{"formula": "Al2SbAs", "sg": "P-4m2", "case": "3 + 3 superlattice", "xc": "LDA", "bulk modulus K [GPa]": 64}
{"formula": "ScGaIn2O6", "sg": "P-3m1", "case": "2 + 2 superlattice", "xc": "SevenNet-l3i5+D3(BJ) (machine-learned potential)", "bulk modulus K [GPa]": 158}
{"formula": "ordered W0.5Mo0.5Se2", "sg": "P-6m2, #187", "xc": "r2SCAN+rVV10", "bulk modulus K [GPa]": 51}
{"formula": "Al8 Co1 Ni3", "sg": "C2/m, #12", "xc": "MACE-MPA-0 (machine-learned potential)", "bulk modulus K [GPa]": 107}
{"formula": "C1 Ge1 Si6 Sn4", "sg": "P-4m2, #115", "case": "1/1 superlattice", "xc": "PET-OMAD-S (machine-learned potential)", "bulk modulus K [GPa]": 71}
{"formula": "Co1 Cu4 Ni1 Sn2", "sg": "Amm2, #38", "case": "1/1 superlattice", "xc": "SevenNet-0 (machine-learned potential)", "bulk modulus K [GPa]": 131}
{"formula": "Hg1 S2 Se2 Si1 Zn1", "sg": "P-4, #81", "case": "2/2 superlattice", "xc": "PET-OMAD-S (machine-learned potential)", "bulk modulus K [GPa]": 39}
{"formula": "Co2 Ge1 Ni2 Si3", "sg": "P1, #1", "case": "2/2 superlattice", "xc": "SevenNet-l3i5 (machine-learned potential)", "remark": "doubtful: it relaxed to a cell whose proportions differ from the given one's by over 8%", "bulk modulus K [GPa]": 162}
{"formula": "Ge4 S2 Se1 Te1", "sg": "Pm, #6", "case": "1/1 superlattice", "xc": "PET-MAD-S 1.6 (machine-learned potential)", "remark": "doubtful: it relaxed to a cell whose proportions differ from the given one's by over 8%", "bulk modulus K [GPa]": 26}
{"formula": "Nb2 Re4 Ta1 Ti1", "sg": "P2_1/m, #11", "case": "2/2 superlattice", "xc": "MACE-MPA-0 (machine-learned potential)", "bulk modulus K [GPa]": 301}
{"formula": "Fe2CuNi", "sg": "P4/mmm", "xc": "EAM (force field)", "bulk modulus K [GPa]": 132}
{"formula": "Cu1 Ni1 Ti2", "sg": "P4/nmm, #129", "xc": "PET-OMat-S (machine-learned potential)", "bulk modulus K [GPa]": 137}
{"formula": "ordered Ba0.5Sr0.5F2", "sg": "P4/mmm, #123", "case": "1/1 superlattice", "xc": "PET-MAD-S 1.6+D3(BJ) (machine-learned potential)", "bulk modulus K [GPa]": 67}
{"formula": "Ge1 Si1 W1", "sg": "Cmmm, #65", "case": "1/1 superlattice", "xc": "LDA", "bulk modulus K [GPa]": 219}
{"formula": "Cd2 Hg1 Se2 Te2 Zn1", "sg": "Pm, #6", "case": "1/1 superlattice", "xc": "Stillinger-Weber (force field)", "bulk modulus K [GPa]": 52}
{"formula": "InNaO", "sg": "P4/mmm", "xc": "MACE-MPA-0 (machine-learned potential)", "bulk modulus K [GPa]": 61}
{"formula": "As1 Ga1 In1 P1", "sg": "P-4m2, #115", "case": "2/2 superlattice", "xc": "PET-OMAD-S (machine-learned potential)", "bulk modulus K [GPa]": 64}
{"formula": "Co1 Mn1 Ni1 Pt1", "sg": "P4/mmm, #123", "xc": "PET-OMat-S (machine-learned potential)", "bulk modulus K [GPa]": 166}
{"formula": "MoTeSe", "sg": "R3m", "xc": "LDA", "bulk modulus K [GPa]": 50}
{"formula": "MgZnCd2O4", "sg": "Pm", "case": "2 + 2 superlattice", "xc": "MACE-MPA-0 (machine-learned potential)", "bulk modulus K [GPa]": 100}
{"formula": "Cd1 Mg2 O4 Zn1", "sg": "P-4m2, #115", "case": "1/1 superlattice", "xc": "PBEsol", "bulk modulus K [GPa]": 122}
{"formula": "ordered GaSb0.5As0.5", "sg": "P-4m2, #115", "case": "3/3 superlattice", "xc": "PET-MAD-S 1.6 (machine-learned potential)", "bulk modulus K [GPa]": 56}
{"formula": "Co1 Pt1", "sg": "P4/nmm, #129", "case": "2/2 superlattice", "xc": "PET-OMat-S (machine-learned potential)", "bulk modulus K [GPa]": 208}
{"formula": "Al2 As2 Ga2 P1 Sb1", "sg": "Amm2, #38", "case": "1/1 superlattice", "xc": "PBE", "bulk modulus K [GPa]": 61}